Computed values

Q: What does DFT (PBEsol) give for Cu<sub>5</sub>ZnO<sub>8</sub> (copper zinc oxide) [I-4m2]?
A: The cell parameter a is 5.826 Å and the c lattice constant is 8.230 Å.